Crystal  Space group  System  Functional  Volume [A^3/atom]
Cd2Sn2As2BiSb  C2  -1.2% [100] uniaxial strain  SevenNet-l3i5+D3(BJ) (machine-learned potential)  31.5